First-principles data

With r2SCAN+rVV10//rev-vdW-DF2, we obtain for HCOOH/Co(0001) (remark: the same calculation in rev-vdW-DF2 missed its lab check) an E_ads (negative if bound) of -0.79 eV and a formation energy referenced to gas-phase H2O, CH4 and H2 of 1.46 eV.

Calculations on an interstitial Pt atom in 3C-SiC with HSE06 yield a minimum Pt–C interatomic distance in charge state +2 of 1.85 angstrom, a minimum Pt–C interatomic distance in charge state +1 of 1.96 angstrom and a minimum Pt–C interatomic distance in charge state 0 of 1.99 angstrom.

Calculations on a Si monovacancy complexed with a B dopant on a Si site in C54-TiSi2 (in the lowest-lying minimum on its diffusion path) with PBEsol (remark: a rival form or path lies close; not checked against measurements) yield a lowest eigenvalue of the elastic dipole tensor (positive for lattice expansion) of -7.8 eV, a middle principal value of the elastic dipole tensor P_ij (positive = expands the crystal) of -7.3 eV and a highest principal component of the elastic dipole tensor, P_max (positive for expansion of the host) of -1.5 eV.

With r2SCAN+rVV10, we obtain for a free-standing (011) film of 8 cation layers cut from polar orthorhombic (Pca21) Hf0.5Zr0.5O2 (polar axis c, Hf and Zr in alternate planes, at +1.5% biaxial strain, with 1 × (OH⁻ added on the positive face and H⁺ added on the negative face) per 39 Å² cell) (remark: not checked against measurements) a surface formation energy (mean of both faces, relative to the equally strained crystal and free H2O at 0 K) of 1.43 J/m2, an energy relative to the bulk monoclinic (P21/c) phase without strain and free H2O at 0 K of 485.3 meV per cation and a parent-crystal energy at the film's strain, referenced to the bulk monoclinic P21/c phase at zero strain of 55.8 meV per cation.

With PBE0-D3(BJ)/SMD//B3LYP-D4, we obtain for the aqueous cleavage of the Ge-Ge bond of Ge(GeH3)2(OH)-GeH3 (a cluster model of germanium) by HF (3 further explicit waters, etchant at 1 mol/L, direct path with no adduct) (remark: this method missed its lab check; the change with temperature is unreliable; ωB97M-V's barriers for Ge and SiGe are far above those from measured etch rates) a log10 k (Eyring, per bond, k in s⁻¹, 80 °C, 1 M etchant) of -9.0.

Calculations on Si at the Σ17 (410)[001] symmetric tilt grain boundary in fcc Cu (on Cu sites, solute coverage 1.26 atoms/nm²) with PBEsol + Landauer transport (remark: the same calculation in r2SCAN missed its lab check on pure metals' clean boundaries; may not be converged) yield an excess specific resistance relative to the clean boundary of 0.042 fΩ m², a resistance-area product of 0.170 fΩ m², a ⟨R⟩, average electron reflection probability of 16.2 % and a Landauer conductance per unit cross-sectional area of 0.9533 ×10¹⁵ S/m².

Calculations on CH3C* + O* → CH2C* + OH* on W(110) with r2SCAN+rVV10//rev-vdW-DF2 (remark: not checked against measurements) yield a ΔE of reaction with adsorbates at infinite separation of 1.21 eV.

Calculations on N-doped amorphous Ga-Zn-O (one N_O, Ga:Zn = 1:2) (oxygen position formerly bound to one gallium (1.87 Å) and three zinc atoms (1.99, 2.20, 2.21 Å)) with DD-PBE0 (remark: a learned potential made the glass; not checked against measurements, and a related check on crystals missed; a single hole may be bound too weakly; one site in one model) yield an effective electron–electron correlation energy U of 0.75 eV.

Calculations on the Co(CO)2⁺ + SiCl3 + 2e⁻ channel in electron ionization of gas-phase Co(SiCl3)(CO)2 with B2GP-PLYP-D3(BJ)//ωB97X-D3(BJ) (remark: not checked against measurements; a ground state's spin is unsure) yield a thermochemical threshold at 0 K of 9.08 eV.

With PBEsol on r2SCAN+rVV10 geometries, we obtain for a free-standing (-111) slab of monoclinic (P21/c) ZrO2 with 8 cation layers (lateral cell dimensions optimized, as-cut areas used, no adsorbates) (remark: not checked against measurements) a surface formation energy (mean of both faces) of 1.04 J/m2, an E_rel (reference: bulk monoclinic P21/c) of 180.6 meV per cation and a magnitude of the vacuum-level step across the film of 0.00 eV.

Calculations on the first transition state in the aqueous cleavage of the B-N bond of B(NH2)(OH)-NHB(NH2)2 (a cluster model of boron nitride) by HF with H3O⁺ (3 further explicit waters, etchant at 1 mol/L, its parts already together, associative path; at this point: B-F forms) with B3LYP-D4/C-PCM yield a B-N bond distance (bond to the leaving group) of 1.429 angstrom, a magnitude of the imaginary vibrational frequency of 140 cm^-1, a bond-forming B–F distance of 2.196 angstrom and a bond angle between the attacking and departing groups of 101 degrees.

Calculations on the iridium zinc boride Ir2ZnB2 (space group I4/mmm, #139) (geometry optimized at the r²SCAN level) with r2SCAN + SOC + Boltzmann transport with a constant mean free path (remark: not checked against measurements) yield a [ρ(B) − ρ(0)]/ρ(0) (orbital, B ⊥ J, mean of three axes, Bλ = 100 T nm) of 3.5 %, a [ρ(B) − ρ(0)]/ρ(0) (orbital, B ⊥ J, mean of three axes, Bλ = 1000 T nm) of 110 %, a longitudinal orbital magnetoresistance Δρ/ρ at Bℓ = 100 T nm, averaged over three axes of 1.5 % and a longitudinal orbital magnetoresistance Δρ/ρ at Bℓ = 1000 T nm, averaged over three axes of 20 %.

Calculations on the reaction pyridine → C5H4N* + H* (by C-H scission, on the surface's metal atoms) on clean (100) surface of TiN (surface cell area 1.16 nm²) with r2SCAN+rVV10 (remark: its electronic state is in doubt) yield a C–H separation at the saddle point for the bond that breaks of 1.75 angstrom, a lower limit of the transition-state imaginary frequency of 502 cm^-1 and a ZPE correction to the transition-state energy, relative to the separated reactants of -0.17 eV.

Calculations on gaseous In(OiPr)2 (name: diisopropoxoindium) with r2SCAN-D4//ωB97X-D3(BJ) (remark: not checked against measurements) yield a VIE of 7.51 eV, a vertical first electron affinity of 1.69 eV, an adiabatic electron affinity EA_ad of 2.44 eV and a first VDE of the corresponding monoanion of 2.80 eV.

With r2SCAN on r2SCAN+rVV10 geometries, we obtain for a Zn atom (in C2H5Zn; bonded to C, and to 3 Ru of the surface) of the adsorbed product of the step ZnEt2 → ZnEt* + Et* on Ru(0001) with a quarter monolayer of atomic oxygen adsorbed at hcp hollows in a (2×2) arrangement (surface coverage 0.99 nm⁻²) (remark: the product may have lower forms) a ground-state QTAIM charge of Zn of 0.55 e, a q_Bader(Zn) with the core hole (hole charge included) of 0.84 e and a Bader electrons gained by the adsorbate upon core-hole creation (overestimates the charge transfer) of 0.75.

Calculations on one Sb atom filling a monovacancy 4.6 Å beneath the Ta(110) surface with RPBE on rescaled rev-vdW-DF2 geometries (remark: the same calculation in rev-vdW-DF2 missed its lab check on pure metals) yield a substitutional impurity formation energy (μ_Sb set by gaseous SbH3 minus 3/2 H2, μ_Ta by bulk solid Ta) of -1.14 eV.

Calculations on the reaction O-H* + O-W(NtBu)2(NMe2)* → (O)2W(NtBu)2* + HNMe2 (later ligand exchange; following O-H* + W(NtBu)2(NMe2)2 → O-W(NtBu)2(NMe2)* + HNMe2; the grafted W is bonded to one O and one OH of the surface) on OH-covered a-InGaZnO4 with 6.9 OH nm⁻² (1.16 nm² supercell) with transition-state theory on rev-vdW-DF2//r2SCAN+rVV10 (remark: r2SCAN+rVV10 missed its lab check on barriers; one patch of a glass that a learned potential made) yield a log₁₀ of the first-order rate constant for barrier crossing at 100 °C, in s⁻¹ of 1.1, a log₁₀ of the first-order rate constant for barrier crossing at 200 °C, in s⁻¹ of 3.6, a log₁₀ of the first-order rate constant for barrier crossing at 300 °C, in s⁻¹ of 5.2 and a log₁₀ of the first-order rate constant for barrier crossing at 400 °C, in s⁻¹ of 6.3.

With ωB97X-D3(BJ), we obtain for gaseous NiOF⁺ (quintet, cation of: fluorooxonickel) (remark: a ground state's spin is unsure) an ω_harm (mode 1 of 3, numbered by increasing wavenumber) of 113 cm^-1, an ω_harm (mode 2 of 3, numbered by increasing wavenumber) of 356 cm^-1 and an ω_harm (mode 3 of 3, numbered by increasing wavenumber) of 764 cm^-1.

Calculations on an S atom (bonded to H and C, and to Hf of the surface) of intact adsorbed EtSH on amorphous HfO2 with 6.7 OH per nm² (coverage 0.84 per nm²) with r2SCAN ΔSCF on r2SCAN+rVV10 geometries (remark: not checked against measurements; one small patch, and a learned potential made the glass) yield a S 2p3/2 core-level shift (CLS) referenced to S bonded to H and C in gas-phase C2H5SH of -0.86 eV, an initial-state part of the S 2p3/2 shift (relative to S bonded to H and C in gaseous EtSH) of 0.69 eV and a final-state (screening) part of the S 2p3/2 shift (relative to S bonded to H and C in gaseous EtSH) of -1.55 eV.

With optB88-vdW//rev-vdW-DF2, we obtain for the reaction SiH2N(C(CH3)(NCH3))(CH3)* → SiHN(C(CH3)(NCH3))(CH3)* + H* on Ru/Si-terminated CsCl-type RuSi(110) (remark: not checked against measurements) a ΔE of reaction with adsorbates at infinite separation of 0.17 eV.

With scalar-relativistic Hartree-Fock, we obtain for an isolated pair of neutral Ar and Cr atoms (lowest electronic state found, relative to the separate atoms) (remark: not checked against measurements) an interaction energy ΔE_int at 0.5 Å of 885.6 eV, an interaction energy ΔE_int at 0.6 Å of 524.2 eV, an interaction energy ΔE_int at 0.7 Å of 313.9 eV, an interaction energy ΔE_int at 0.8 Å of 189.9 eV, an interaction energy ΔE_int at 0.9 Å of 121.6 eV and an interaction energy ΔE_int at 1 Å of 82.59 eV.

With HSE06 on r2SCAN+rVV10 geometries, we obtain for the rutile modification of TiO2 (C2/c film in (111) orientation, strained +1% along both in-plane directions) (remark: not checked against measurements; its symmetry isn't settled) a theoretical energy band gap of 3.41 eV.

Calculations on a shorted capacitor of tetragonal (P4mm) BaTiO3 (001) between IrO2-ended SrIrO3(001) electrodes (17 cation planes thick, ending in BaO, cubic perovskite SrIrO3 strained to fit the film, abrupt single-domain model) with TASK on r2SCAN+rVV10 geometries (remark: the same calculation in HSE06 missed its lab check; a band edge is near the Fermi level in r2SCAN+rVV10, so carriers may spill into the film) yield an electron SBH at the interface on the tail side of the polarization vector of 1.22 eV, an electron SBH at the interface on the head side of the polarization vector of 0.32 eV, a hole Schottky barrier height with polarization pointing away from the interface of 1.38 eV and a Schottky barrier for holes Φ_Bp (P toward the contact) of 2.28 eV.

Calculations on H2O adsorbed on Rh(111) precovered with 7.0 Cl per nm² (1.01 nm² cell) with optB88-vdW//rev-vdW-DF2 (remark: the same calculation in rev-vdW-DF2 missed its lab check on clean surfaces) yield an E_ads (negative if bound) of -0.68 eV and a shift in adsorption energy vs. the clean surface (positive if weaker) of -0.17 eV.

Calculations on the reactant complex of the gas-phase ligand exchange SiH3N(CH3)2 + Al(N(CH3)2)3 → SiH2(N(CH3)2)2 + AlH(N(CH3)2)2 (total electron spin 0) with ωB97X-D3(BJ) yield an aluminum–hydrogen distance for the bond that the reaction forms of 3.31 angstrom and a Mayer bond order for the aluminum–hydrogen bond established in the course of the reaction of 0.04.

With LDA, we obtain for a perovskite cell of 8 CaTiO3 units with co-substitution of 4 Ca by Y and 4 Ti by Al (single stress-free SQS, space group P1, pseudocubic axes a ≤ b ≤ c, single-domain response at 0 K and constant strain) (remark: the same calculation in r2SCAN+rVV10 missed its lab check; the perovskite cell's tilts and polarity may come from its cation order; the cell is polar, so this may be a frozen ferroelectric's response; r2SCAN+rVV10 overestimates undoped CaTiO3's permittivity) a mean zero-frequency dielectric permittivity ε(0) of 31.3, a static dielectric constant ε_0 in the a direction of 32.9, a static ε_r along b of 29.0 and a zero-frequency relative permittivity for E ∥ c of 32.0.

Calculations on the gas-phase reaction Ti(OtBu)4 + H2S → Ti(OtBu)3(SH) + tBuOH with PBE0-D3(BJ) (remark: not checked against measurements; the saddle lies below the separated products; the barrier from the reactants' complex may be much higher) yield a one-step activation enthalpy at 298 K relative to the separated reactants of 22.3 kJ/mol and an entropy of activation at 298 K and 1 bar (elementary step, from separated reactants) of -173 J/(mol K).

Calculations on tricarbonyl(1,3-cyclohexadiene)ruthenium adsorbed on a full inhibitor layer of butylphosphonic acid (bound by BuPO3H2 + OH* → PC4H10O3* + H2O; 0.7 per nm²) on methylated amorphous SiO2 with 2.8 Si-CH3/nm² and 1.4 OH/nm² (model of SiOCH) (surface cell area 1.45 nm²) with transition-state theory on ωB97M-V//r2SCAN+rVV10 (remark: not checked against measurements; one patch of a glass that a learned potential made; the slab may have a lower form; with estimated vibrations) yield an Arrhenius E_a for molecular desorption at 250 °C of 0.64 eV, a log10 k_des (k_des in s⁻¹) for desorption of the intact molecule at 150 °C of 10.4, a log10 k_des (k_des in s⁻¹) for desorption of the intact molecule at 250 °C of 11.9 and a log10 k_des (k_des in s⁻¹) for desorption of the intact molecule at 350 °C of 12.9.

With r2SCAN+rVV10, we obtain for Hf0.5Zr0.5O2, antipolar o-phase (Pbca), Al on 6.25% of cation sites, 1.56% of O sites vacant for charge compensation and another 3.12% of O sites vacant without compensation (cell and ions relaxed to zero stress, single Hf15Zr15Al2O61 SQS cell) (remark: not checked against measurements) a theoretical energy band gap (counting any defect levels) of 1.49 eV.

With r2SCAN+rVV10//rev-vdW-DF2, we obtain for CH3C* → CH3* + C* on Mo(110) (remark: not checked against measurements) a ΔE of reaction with adsorbates at infinite separation of -0.16 eV.

With PBEsol on rescaled r2SCAN geometries (VASP), we obtain for Te_Ag at the ISF on the (111) plane in Ag (space group Fm-3m, #225) (relative to the bulk site) (remark: not checked against measurements) a relative energy of the site with local hexagonal stacking at a distance of 1.2 Å from the middle of the fault of -0.096 eV and an E_seg (cubic stacking, 3.6 Å from the fault midplane) of -0.050 eV.

With r2SCAN ΔSCF on HSE06 geometries, we obtain for a Si atom (bonded to 4 O at 1.57 to 1.81 Å; 0.0 Å from the defect's centre; 4.0 Å into the amorphous SiO2 from the interface) at a Si dangling bond (backed by three O) (charge +1; 4.0 Å into the amorphous SiO2 from the interface) in a stack of SiO2/strained-Si0.75Ge0.25(110) (in-plane lattice constant of Si) (remark: atoms' shifts narrowly missed their lab check; one small model of the interface; atoms move off their sites; a final state kept from drawing electrons into an empty level; the frozen core made Si's shifts 12% too large in test molecules) an E_B(Si 2p, with defect) − E_B(Si 2p, same atom without defect) of 2.08 eV.